Calculated properties

* Lu3Ni4Sb4Y (#215): PBEsol mean lattice thermal conductivity at 300 K 7.046 W/(m K), mean lattice thermal conductivity at 300 K with a single isotope of each element 7.123 W/(m K)
* Cd2Hg2SeTe3 (#156): r2SCAN (remark: doubtful) mean lattice thermal conductivity at 300 K 0.873 W/(m K), lattice thermal conductivity along the c axis at 300 K 0.732 W/(m K), mean lattice thermal conductivity at 300 K with a single isotope of each element 0.877 W/(m K)
* half-Heusler AsLiZn: PBEsol mean lattice thermal conductivity at 300 K 6.780 W/(m K), mean lattice thermal conductivity at 300 K with a single isotope of each element 6.949 W/(m K)
* ordered Ga0.25Al0.75N (#160), at 4 GPa: PET-OMAD-S (machine-learned potential) mean lattice thermal conductivity at 300 K 136.7 W/(m K), lattice thermal conductivity across the c axis at 300 K 174.2 W/(m K), mean lattice thermal conductivity at 300 K with a single isotope of each element 142.7 W/(m K)
* AlBN2 (R3m), at 20 GPa: PET-MAD-S 1.6 (machine-learned potential) mean lattice thermal conductivity at 300 K 117.7 W/(m K), lattice thermal conductivity across the c axis at 300 K 137.0 W/(m K), lattice thermal conductivity along the c axis at 300 K 78.99 W/(m K), mean lattice thermal conductivity at 300 K with a single isotope of each element 121.4 W/(m K)
* wurtzite MgSe (#186), +3.6% biaxial strain in the (11-20) plane: PET-OMat-S (machine-learned potential) mean lattice thermal conductivity at 300 K 17.34 W/(m K), lattice thermal conductivity across the c axis at 300 K 16.94 W/(m K), lattice thermal conductivity along the c axis at 300 K 18.14 W/(m K), mean lattice thermal conductivity at 300 K with a single isotope of each element 18.46 W/(m K)
* NaS (#160): r2SCAN mean lattice thermal conductivity at 300 K 1.756 W/(m K), lattice thermal conductivity across the c axis at 300 K 1.980 W/(m K), lattice thermal conductivity along the c axis at 300 K 1.308 W/(m K), mean lattice thermal conductivity at 300 K with a single isotope of each element 1.757 W/(m K)
* BeMg7Se8 (#156): PET-OMat-S+D3(BJ) (machine-learned potential) mean lattice thermal conductivity at 300 K 8.020 W/(m K), lattice thermal conductivity across the c axis at 300 K 7.763 W/(m K), lattice thermal conductivity along the c axis at 300 K 8.533 W/(m K), mean lattice thermal conductivity at 300 K with a single isotope of each element 8.424 W/(m K)
* HfO8Si2Ti (#119): PET-OMat-S (machine-learned potential) mean lattice thermal conductivity at 300 K 8.238 W/(m K), lattice thermal conductivity across the c axis at 300 K 8.040 W/(m K), lattice thermal conductivity along the c axis at 300 K 8.635 W/(m K), mean lattice thermal conductivity at 300 K with a single isotope of each element 8.283 W/(m K)
* AsBi4GaIn4 (#160): PBEsol (remark: doubtful; metallic, and in good metals electrons carry most of the heat; the lattice part leaves out scattering by electrons, so may be too high) mean lattice thermal conductivity at 300 K 2.018 W/(m K), lattice thermal conductivity along the c axis at 300 K 1.324 W/(m K), mean lattice thermal conductivity at 300 K with a single isotope of each element 2.020 W/(m K)
* monoclinic O2Zr (#14), -2.4% uniaxial strain along [010]: PET-OMat-S (machine-learned potential) mean lattice thermal conductivity at 300 K 8.841 W/(m K), mean lattice thermal conductivity at 300 K with a single isotope of each element 8.919 W/(m K); vs expt.: unstrained O2Zr (monoclinic, P21/c): thermal conductivity = 7.1 W/(m K) (ceramic, 298 K)
* Mg2O3Zn (#139): PET-MAD-S 1.6 (machine-learned potential) mean lattice thermal conductivity at 300 K 17.66 W/(m K), lattice thermal conductivity across the c axis at 300 K 19.39 W/(m K), mean lattice thermal conductivity at 300 K with a single isotope of each element 18.31 W/(m K)
* BaTe (#221): PET-MAD-S 1.6 (machine-learned potential) mean lattice thermal conductivity at 300 K 2.119 W/(m K), mean lattice thermal conductivity at 300 K with a single isotope of each element 2.132 W/(m K)
* AuGeP3Si (#8): PBEsol (remark: doubtful; metallic, and in good metals electrons carry most of the heat; the lattice part leaves out scattering by electrons, so may be too high) mean lattice thermal conductivity at 300 K 6.606 W/(m K), mean lattice thermal conductivity at 300 K with a single isotope of each element 6.702 W/(m K)
* B3NP2 (Imm2), +2.4% uniaxial strain along [001]: PET-OMAD-S (machine-learned potential) mean lattice thermal conductivity at 300 K 127.5 W/(m K), mean lattice thermal conductivity at 300 K with a single isotope of each element 133.6 W/(m K)
* Mg5O6Zn (#157): PBEsol mean lattice thermal conductivity at 300 K 32.34 W/(m K), lattice thermal conductivity across the c axis at 300 K 28.59 W/(m K), lattice thermal conductivity along the c axis at 300 K 39.84 W/(m K), mean lattice thermal conductivity at 300 K with a single isotope of each element 34.47 W/(m K)